DFT results

formula & system & functional & remark & result \\
\hline
t-HfO$_{2}$ (112) slab in vacuum (P42/nmc, 8 cation layers) & indices based on a 3.6 × 3.6 × 5.2 Å unit cell, -1.5% in-plane biaxial strain, no adsorbates & r²SCAN+rVV10 & not checked against measurements; it may have no barrier to the lower form; only metastable & surface energy (mean of both faces, relative to the equally strained crystal) 2.0 J/m2; energy relative to the bulk monoclinic (P21/c) phase without strain 698.3 meV per cation; energy above the lowest structure found for this film 11 meV per cation; magnitude of the difference between its faces' vacuum levels 0.00 eV \\
t-ZrO$_{2}$ (101) slab in vacuum (P42/nmc, 2 cation layers) & pristine surface, indexed using lattice parameters 3.6, 3.6 and 5.2 Å & one-shot HSE06 on r²SCAN+rVV10 orbitals and geometries & not checked against measurements & surface energy (mean of both faces) 1.1 J/m2; energy relative to the bulk monoclinic (P21/c) phase 882.1 meV per cation; energy of the crystal that it was cut from relative to the bulk monoclinic (P21/c) phase 96.6 meV per cation \\
vacuum-separated Hf$_{0.5}$Zr$_{0.5}$O$_{2}$ (110) slab containing 8 cation planes and constructed from the non-centrosymmetric orthorhombic structure (space group Pca2_1) & polarization along c, alternating Hf and Zr planes, 1 O per 37 Å² cell on each surface replaced by 2 Cl each & r²SCAN on r²SCAN+rVV10 geometries & not checked against measurements & surface energy (mean of both faces, relative to the crystal and free HCl and H2O at 0 K) 0.6 J/m2; energy relative to the bulk monoclinic (P21/c) phase and free HCl and H2O at 0 K 222.7 meV per cation; energy of the crystal that it was cut from relative to the bulk monoclinic (P21/c) phase 55.3 meV per cation; energy change from the bare film (per O replaced by 2 Cl, taking up HCl and giving off H2O, negative if favorable) -2.619 eV; magnitude of the difference between its faces' vacuum levels 0.00 eV \\